First-principles data

O1 P1 Pu1 Zn1 in R-3m, #166
functional: r²SCAN
mean Bader basin volume (Pu): 19.1 Å³
mean Bader basin volume (Zn): 13.3 Å³
mean Bader basin volume (P): 23.5 Å³
mean Bader basin volume (O): 13.2 Å³

Br12 Pb7 S1 in R-3, #148
functional: r2SCAN+rVV10
mean Bader basin volume (Pb): 25.0 Å³
mean Bader basin volume (S): 29.7 Å³
mean Bader basin volume (Br): 41.2 Å³

Ag1 Pd2 Zr2 in P4/mbm, #127
functional: r²SCAN
mean Bader basin volume (Zr): 14.3 Å³
mean Bader basin volume (Pd): 21.6 Å³
mean Bader basin volume (Ag): 22.1 Å³

Ga5 Pt2 Sr5 in C2/m, #12
functional: r²SCAN
mean Bader basin volume (Sr): 21.2 Å³
mean Bader basin volume (Pt): 32.4 Å³
mean Bader basin volume (Ga): 32.5 Å³

CaPtAuIn2 in P4/nmm
functional: r²SCAN
mean Bader basin volume (Ca): 15.4 Å³
mean Bader basin volume (Pt): 30.4 Å³
mean Bader basin volume (Au): 26.9 Å³
mean Bader basin volume (In): 21.1 Å³

Co1 Ga4 Ir2 in R-3m, #166
functional: r²SCAN
mean Bader basin volume (Co): 11.2 Å³
mean Bader basin volume (Ir): 21.2 Å³
mean Bader basin volume (Ga): 12.3 Å³

Co3 Ga1 Sn5 in C2/m, #12
functional: r²SCAN
mean Bader basin volume (Co): 15.0 Å³
mean Bader basin volume (Ga): 19.0 Å³
mean Bader basin volume (Sn): 24.3 Å³

Zr2Pt2In in P4/mbm
functional: r²SCAN
mean Bader basin volume (Zr): 13.6 Å³
mean Bader basin volume (Pt): 24.1 Å³
mean Bader basin volume (In): 22.2 Å³